formula & method & remark & result \\
\hline
P4/nmm NdOBr(001) on I-42d MgGeAs2(100) & r2SCAN+rVV10 with HSE06 band edges & 4f levels left out & valence band offset of NdOBr with respect to MgGeAs2 -2.58 eV; conduction band offset of NdOBr with respect to MgGeAs2 1.41 eV \\
cubic KCl(110)/cubic Si(110), fit 2 & r2SCAN+rVV10 with HSE06 band edges & - & valence band offset of KCl with respect to Si -4.20 eV; conduction band offset of KCl with respect to Si 1.28 eV \\
F-43m ScPtSb(110) on P-43m Cu3TaSe4(110) & r2SCAN+rVV10 with HSE06 band edges & - & valence band offset of ScPtSb with respect to Cu3TaSe4 1.46 eV; conduction band offset of ScPtSb with respect to Cu3TaSe4 -0.161 eV \\
rhombohedral CuAlO2(01-12)/orthorhombic GeS(100) & r2SCAN+rVV10 with HSE06 band edges & - & valence band offset of CuAlO2 with respect to GeS -1.03 eV; conduction band offset of CuAlO2 with respect to GeS 0.778 eV \\
4H-CdBr2(0001) [4H polytype]/trigonal CdAs2O6(10-10) & r2SCAN+rVV10 with HSE06 band edges & - & valence band offset of CdBr2 with respect to CdAs2O6 2.44 eV; conduction band offset of CdBr2 with respect to CdAs2O6 2.11 eV \\
zircon-type NbBO4(100)/triclinic Nb2Se9(010) & r2SCAN+rVV10 with HSE06 band edges & - & valence band offset of NbBO4 with respect to Nb2Se9 -2.27 eV; conduction band offset of NbBO4 with respect to Nb2Se9 0.549 eV \\
trigonal CaZn2P2(10-11)/α-NaFeO2-type KBiS2(10-11) & r2SCAN+rVV10 with HSE06 band edges & - & valence band offset of CaZn2P2 with respect to KBiS2 1.31 eV; conduction band offset of CaZn2P2 with respect to KBiS2 1.11 eV \\
hexagonal AgCoO2(10-14)/loellingite FeAs2(010) & r2SCAN+rVV10 with HSE06 band edges & - & valence band offset of AgCoO2 with respect to FeAs2 -0.451 eV; conduction band offset of AgCoO2 with respect to FeAs2 1.02 eV \\
β-Zr2N2S(0001)/hexagonal MoTe2(0001) & r2SCAN+rVV10 with HSE06 band edges & - & valence band offset of Zr2N2S with respect to MoTe2 -0.0129 eV; conduction band offset of Zr2N2S with respect to MoTe2 0.210 eV \\
trigonal SrMg2Bi2(10-11)/orthorhombic CaBr2(100), fit 3 & r2SCAN+rVV10 with HSE06 band edges & - & valence band offset of SrMg2Bi2 with respect to CaBr2 4.44 eV; conduction band offset of SrMg2Bi2 with respect to CaBr2 -0.884 eV \\
tetragonal Ga2AsP(112) [zincblende (110)]/tetragonal CuInS2(110), fit 2 & r2SCAN+rVV10 with HSE06 band edges & - & valence band offset of Ga2AsP with respect to CuInS2 0.386 eV; conduction band offset of Ga2AsP with respect to CuInS2 0.957 eV \\
cubic Cu3VS4(110)/monoclinic Zn2V2O7(021) & r2SCAN+rVV10 with HSE06 band edges & - & valence band offset of Cu3VS4 with respect to Zn2V2O7 2.59 eV; conduction band offset of Cu3VS4 with respect to Zn2V2O7 1.14 eV \\
anosovite-type Ta3N5(001)/orthorhombic BaAu2P4(111) & r2SCAN+rVV10 with HSE06 band edges & - & valence band offset of Ta3N5 with respect to BaAu2P4 -1.52 eV; conduction band offset of Ta3N5 with respect to BaAu2P4 -0.0541 eV \\
mullite-type Bi2Al4O9(010)/tetragonal SnO2(100) & r2SCAN+rVV10 with HSE06 band edges & - & valence band offset of Bi2Al4O9 with respect to SnO2 1.35 eV; conduction band offset of Bi2Al4O9 with respect to SnO2 2.36 eV \\
rhombohedral Y6WO12(11-20)/orthorhombic Ba2ZnAs2(110) & r2SCAN+rVV10 with HSE06 band edges & - & valence band offset of Y6WO12 with respect to Ba2ZnAs2 -3.17 eV; conduction band offset of Y6WO12 with respect to Ba2ZnAs2 0.131 eV \\
cubic CsHgF3(100)/cubic SrTiO3(100), fit 3 & r2SCAN+rVV10 with HSE06 band edges & - & valence band offset of CsHgF3 with respect to SrTiO3 -0.935 eV; conduction band offset of CsHgF3 with respect to SrTiO3 -1.94 eV \\
cubic KZnF3(100)/cubic BaSnO3(110), fit 3 & r2SCAN+rVV10 with HSE06 band edges & - & valence band offset of KZnF3 with respect to BaSnO3 -1.47 eV; conduction band offset of KZnF3 with respect to BaSnO3 2.32 eV \\
Pnma AlO2H(100) on Fm-3m BaS(100) & r2SCAN+rVV10 with HSE06 band edges & - & valence band offset of AlO2H with respect to BaS -2.74 eV; conduction band offset of AlO2H with respect to BaS 2.04 eV \\
Pbcn CaB2O4(001) on F-43m BAs(110) & r2SCAN+rVV10 with HSE06 band edges & - & valence band offset of CaB2O4 with respect to BAs -3.65 eV; conduction band offset of CaB2O4 with respect to BAs 1.82 eV \\
M'-type GdTaO4(001)/monoclinic Lu2WO6(100) & r2SCAN+rVV10 with HSE06 band edges & 4f levels left out & valence band offset of GdTaO4 with respect to Lu2WO6 -0.240 eV; conduction band offset of GdTaO4 with respect to Lu2WO6 0.620 eV \\
orthorhombic Ba2PdF6(100)/cubic SrTiO3(100) & r2SCAN+rVV10 with HSE06 band edges & - & valence band offset of Ba2PdF6 with respect to SrTiO3 0.0522 eV; conduction band offset of Ba2PdF6 with respect to SrTiO3 0.741 eV \\
P63/mmc ScAl3C3(10-10) on P63/mmc MoSe2(0001), fit 2 & r2SCAN+rVV10 with HSE06 band edges & - & valence band offset of ScAl3C3 with respect to MoSe2 0.949 eV; conduction band offset of ScAl3C3 with respect to MoSe2 0.278 eV \\
rhombohedral CuRhO2(10-14)/cubic Mg2Si(110) & r2SCAN+rVV10 with HSE06 band edges & - & valence band offset of CuRhO2 with respect to Mg2Si -0.684 eV; conduction band offset of CuRhO2 with respect to Mg2Si 1.07 eV \\
cubic CrN(100)/orthorhombic SiSe2(010) & r2SCAN+rVV10 with HSE06 band edges & - & valence band offset of CrN with respect to SiSe2 1.44 eV; conduction band offset of CrN with respect to SiSe2 0.398 eV \\